Calculated properties

monoclinic NiRu$_{3}$ [No. 12] by PBEsol => density of states within about 0.2 eV of the Fermi level 1.167 states/eV per atom, mean Fermi velocity 3.924 10⁵ m/s, shear modulus (Hill average) 172.5 GPa, Young's modulus (Hill average) 436.8 GPa, Poisson's ratio (Hill average) 0.266, longitudinal speed of sound in a polycrystal 6.774 km/s
CaAuAgIn [F-43m] by optB86b-vdW => density of states within about 0.2 eV of the Fermi level 0.409 states/eV per atom, mean Fermi velocity 8.689 10⁵ m/s
Mo3Ru2Ni [P-6m2] by OFR2 => density of states within about 0.2 eV of the Fermi level 0.851 states/eV per atom
trigonal Ir$_{2}$NiSi$_{6}$ [No. 164] by PBEsol => density of states within about 0.2 eV of the Fermi level 0.239 states/eV per atom
TaCr2Mn [F-43m], -1.2% biaxial strain in the (111) plane by PBEsol => density of states within about 0.2 eV of the Fermi level 0.664 states/eV per atom, mean Fermi velocity 2.387 10⁵ m/s, energy relative to the unstrained cell 4.015 meV/atom, mean in-plane stress, positive in tension -4.346 GPa
orthorhombic W$_{2}$Nb [No. 65] by PBEsol => density of states within about 0.2 eV of the Fermi level 0.439 states/eV per atom, Drude plasma energy (mean over directions) 7.528 eV, resistivity times mean free path, ρλ (mean over directions) 8.088 10⁻¹⁶ Ω m²
tetragonal ZrTa$_{2}$Mo [No. 123] by HSE06 => density of states within about 0.2 eV of the Fermi level 0.919 states/eV per atom, mean Fermi velocity 4.212 10⁵ m/s
orthorhombic PdPtGeSi [No. 26], at the lattice parameters of CoPtGeSi by LDA => density of states within about 0.2 eV of the Fermi level 0.231 states/eV per atom
trigonal Cu$_{3}$Rh$_{4}$Ge$_{2}$ [No. 164] by HSE06 => density of states within about 0.2 eV of the Fermi level 0.535 states/eV per atom
BaAlGaSn2 [I-4m2], on the lattice of BaMgGaSn2 by HSE06 => density of states within about 0.2 eV of the Fermi level 0.306 states/eV per atom
3R-TaS$_{2}$ [No. 160], uniaxial strain ε = -3% along [0001] by optB88-vdW => density of states within about 0.2 eV of the Fermi level 0.812 states/eV per atom, mean Fermi velocity 2.555 10⁵ m/s, energy relative to the unstrained cell 3.621 meV/atom, uniaxial stress, positive in tension -2.090 GPa
hexagonal Ba$_{2}$Zn$_{2}$SiPb [No. 187] by HSE06 => density of states within about 0.2 eV of the Fermi level 0.237 states/eV per atom
hexagonal MoTaC$_{2}$ [No. 194] by PBEsol => density of states within about 0.2 eV of the Fermi level 0.447 states/eV per atom, shear modulus (Hill average) 212.9 GPa, Young's modulus (Hill average) 529.0 GPa, elastic constant C11 570.1 GPa, elastic constant C12 199.1 GPa, elastic constant C13 191.0 GPa
orthorhombic TiRhAl$_{4}$ [No. 65] by MS1 => density of states within about 0.2 eV of the Fermi level 0.629 states/eV per atom
tetragonal Pb$_{4}$PBiO [No. 107], at the lattice parameters of Ba$_{4}$PBiO by PBEsol => density of states within about 0.2 eV of the Fermi level 0.139 states/eV per atom
trigonal Ta$_{4}$Zr$_{2}$C$_{3}$ [No. 156] by rev-vdW-DF2 => density of states within about 0.2 eV of the Fermi level 0.729 states/eV per atom
hexagonal YTi$_{2}$Al$_{6}$ [No. 191], at the lattice parameters of YSc$_{2}$Al$_{6}$ by HISS => density of states within about 0.2 eV of the Fermi level 0.384 states/eV per atom
TiAu4Zn3 [P4/mmm] by r2SCAN => density of states within about 0.2 eV of the Fermi level 0.475 states/eV per atom
orthorhombic Zr$_{2}$MgAl [No. 47], at the lattice parameters of Zr$_{2}$ZnAl by r2SCAN => density of states within about 0.2 eV of the Fermi level 0.726 states/eV per atom, mean Fermi velocity 3.375 10⁵ m/s, Drude plasma energy (mean over directions) 3.896 eV, resistivity times mean free path, ρλ (mean over directions) 13.29 10⁻¹⁶ Ω m²
tetragonal FeRh$_{2}$In [No. 123], 9 GPa by PBEsol => density of states within about 0.2 eV of the Fermi level 0.839 states/eV per atom, mean Fermi velocity 2.296 10⁵ m/s, spin polarisation near the Fermi level -72.95 %, largest spin moment on one atom 3.187 μB
tetragonal CoPt$_{5}$Fe$_{2}$ [No. 139] by BLYP => density of states within about 0.2 eV of the Fermi level 0.885 states/eV per atom, spin polarisation near the Fermi level -42.35 %, largest spin moment on one atom 3.046 μB
Ru2Si3 [P-3m1] by LDA => density of states within about 0.2 eV of the Fermi level 0.509 states/eV per atom
tetragonal IrRhCu$_{2}$ [No. 99] by revTPSS => density of states within about 0.2 eV of the Fermi level 0.831 states/eV per atom, mean Fermi velocity 3.157 10⁵ m/s
BaGaSi [P-6m2] by r²SCAN+D3(BJ) => density of states within about 0.2 eV of the Fermi level 0.414 states/eV per atom, mean Fermi velocity 5.109 10⁵ m/s, Drude plasma energy (mean over directions) 3.504 eV, Drude plasma energy (in the basal plane) 3.986 eV, Drude plasma energy (along c) 2.249 eV, resistivity times mean free path, ρλ (mean over directions) 22.73 10⁻¹⁶ Ω m²